Q: What does HSEsol, of the electrons alone, at long wavelengths give for monoclinic RbCuMg3Te4 (Pm, monoclinic)?
A: The birefringence is 0.304 and the refractive index is 2.107.

Task: estimate the HSEsol, of the electrons alone, at long wavelengths result for CdSiP2 (Pna21).
Answer: birefringence 0.044 and refractive index 3.008
As measured, CdSiP2 (I-42d) has a refractive index of 3.379 (at 632.8 nm, along c, 300 K). As measured, CdSiP2 (chalcopyrite, I-42d) has a size of the birefringence of 0.05 (single crystal, approximate).

Task: estimate the HSEsol, of the electrons alone, at long wavelengths result for trigonal Ga2AlAs3 (P3m1, trigonal).
Answer: birefringence 0.016 and refractive index 3.145

Q: What does r2SCAN, of the electrons alone, at long wavelengths give for orthorhombic AlTaO4 (Cmmm, orthorhombic)?
A: The birefringence is 0.297 and the refractive index is 2.067.

Q: What does r2SCANh, of the electrons alone, at long wavelengths give for monoclinic LaPSe3 (P21/m, monoclinic)?
A: The birefringence is 0.272 and the refractive index is 2.877.

Q: What does r2SCANh, of the electrons alone, at long wavelengths give for monoclinic Ca7(CN2)3F8 (C2/m, monoclinic)?
A: The birefringence is 0.234 and the refractive index is 1.616.

Q: What does r2SCAN0, of the electrons alone, at long wavelengths give for monoclinic LuYB2O6 (C2/m, monoclinic)?
A: The birefringence is 0.016 and the refractive index is 1.767.

Task: estimate the r2SCAN, of the electrons alone, at long wavelengths result for tetragonal LaDyTi2O5S2 (I4mm, tetragonal).
Answer: birefringence 0.005 and refractive index 2.493

Task: estimate the r2SCANh, of the electrons alone, at long wavelengths result for trigonal ZnTiN2 (P3m1, trigonal).
Answer: birefringence 0.439 and refractive index 3.081

Q: What does r2SCAN, of the electrons alone, at long wavelengths give for orthorhombic LiMg2TaN3F (Amm2, orthorhombic)?
A: The birefringence is 0.160 and the refractive index is 2.601.

Q: What does r2SCAN, of the electrons alone, at long wavelengths give for orthorhombic BaCdSiS4 (Ama2, orthorhombic)?
A: The birefringence is 0.170 and the refractive index is 2.144.

Task: estimate the HSEsol, of the electrons alone, at long wavelengths result for cubic In4SnS4 (Pa-3, cubic).
Answer: birefringence 0.000 and refractive index 2.691

Q: What does r2SCAN, of the electrons alone, at long wavelengths give for orthorhombic LaGaAs2 (Cmc21, orthorhombic)?
A: The birefringence is 0.570 and the refractive index is 3.861.

Task: estimate the r2SCANh, of the electrons alone, at long wavelengths result for hexagonal ScNb3O6 (P63/mcm, hexagonal).
Answer: birefringence 1.179 and refractive index 2.995

Q: What does r2SCANh, of the electrons alone, at long wavelengths give for Hg5Zn7S12 (P21)?
A: The birefringence is 0.040 and the refractive index is 2.469.

Task: estimate the r2SCAN+U, of the electrons alone, at long wavelengths result for WMoO6 (P-1).
Answer: birefringence 0.340 and refractive index 2.322